Calculated properties

Compound & Space group & Theory & Remark & Average volume per atom [Å3/atom] \\
\hline
BaYPd2Ga2 & P-3m1 & PET-MAD-S 1.6 (machine-learned potential) & - & 23.4 \\
TiAl2Cu2 & R-3m & EAM (force field) & - & 15.2 \\
CeU3B3C5 & Pmm2 & PBEsol & - & 11.6 \\
ordered KTe0.5Se1.5 & P21/c & PET-OMAD-S (machine-learned potential) & - & 34.4 \\
PuPt2Si2 & P4/nmm & MACE-MPA-0 (machine-learned potential) & not the ground state & 17.7 \\
Cd4AsSe2I & I-42m & r2SCAN & - & 31.1 \\
K4As3PH4 & P1 & PBEsol & - & 25.6 \\
Ag2Ta2Se5S & Cm & PET-OMAD-S (machine-learned potential) & - & 20.1 \\
Hg4ZnSe4Te & Imm2 & r2SCAN & - & 29.4 \\
W2Ru2CuNi3 & Fmmm & MACE-MPA-0 (machine-learned potential) & - & 12.9 \\
SrCa3Cd4P6 & Cm & r2SCAN & - & 22.9 \\
Mg6Ga2N & Fm-3m & PET-OMAD-S (machine-learned potential) & - & 17.6 \\
SnPt2STe3Se2 & Cm & r2SCAN+D3(BJ) & - & 25.0 \\
Au3Ag & P63/mmc & PBEsol & - & 16.9 \\
Pu2SOF2 & P-4m2 & SevenNet-l3i5 (machine-learned potential) & - & 16.7 \\
In2Ga6As2Bi3Sb3 & C2 & PBEsol & - & 29.5 \\
Ti2MoNi & P4/mmm & r2SCAN & - & 14.6 \\
RuPt & P-6m2 & rMS-RPBEl & - & 14.3 \\
CdI2-type VBr2 & - & LDA & not the ground state & 23.5 \\
Sc2Pd2Ga & Immm & PBEsol & - & 17.7 \\
Cd2ZnSSe2 & P3m1 & Stillinger-Weber (force field) & - & 25.0 \\
Ni5O8 & C2/m & HSE06 & not the ground state & 9.4 \\
Ti3Co2Si3 & Cmcm & HSE12s & - & 13.1 \\
MnCo2In & Fm-3m & PBEsol & - & 12.7 \\